formula  system  method  remark  result
layered hexagonal (held flat) Al0.67Sc0.33N with B on 16.7% of the cation sites  clamped to the wurtzite phase's (0001) plane at -3% biaxial strain, one quasi-random Al24Sc16B8N48 cell  DFT-LDA  not checked against measurements  lattice parameter a 3.103 Å; c 4.902 Å
zinc blende GaN with Ca on 4.17% of the cation sites and Nb on 2.08% of the cation sites  stress-free, one quasi-random Ga45Ca2NbN48 cell  r2SCAN+rVV10  not checked against measurements  lattice parameter a 4.528 Å